{"formula": "Sn2Ge5", "sg": "P-1", "case": "neutral Sn vacancy (next to 3 Ge and 1 Sn), 28-atom cell", "xc": "PBEsol", "density of states within about 0.4 eV of the Fermi level [states/eV per atom]": 0.258}
{"formula": "Pt3Mo", "sg": "P4/mmm, #123", "xc": "HSE06", "density of states within about 0.4 eV of the Fermi level [states/eV per atom]": 0.595}
{"formula": "ordered Ba0.5Sr0.5Ga3Al0.75In0.25", "sg": "I4mm, #107", "xc": "r²SCAN", "remark": "doubtful", "density of states within about 0.4 eV of the Fermi level [states/eV per atom]": 0.285}
{"formula": "ordered TiTa0.5Nb0.5C2", "sg": "R-3m, #166", "case": "neutral titanium on the tantalum site, periodic cell with 32 atoms", "xc": "LDA", "density of states within about 0.4 eV of the Fermi level [states/eV per atom]": 0.302}
{"formula": "Ni2PdB", "sg": "Cmcm, #63", "case": "chlorine incorporated on the boron sublattice, substitution level 1/6", "xc": "vdW-DF-cx", "density of states within about 0.4 eV of the Fermi level [states/eV per atom]": 0.835}
{"formula": "HfGa2-type Al2Ti", "case": "lithium incorporated on the titanium sublattice, substitution level 1/8", "xc": "optB88-vdW", "density of states within about 0.4 eV of the Fermi level [states/eV per atom]": 0.442}
{"formula": "Al4TaTi", "sg": "Cmcm, #63", "xc": "LAK", "density of states within about 0.4 eV of the Fermi level [states/eV per atom]": 0.389}
{"formula": "Zr5C2N3", "sg": "I4/mmm", "xc": "PBEsol", "density of states within about 0.4 eV of the Fermi level [states/eV per atom]": 0.269}